When Na2Tl2Se5S (Cm) is calculated with HSE06 hybrid DFT, the calculated VBM–CBM gap is 1.23 eV.
When Fe₃N₂ (I4/mmm) is calculated with rev-vdW-DF2 (remark: not the ground state), the calculated VBM–CBM gap is 0.00 eV.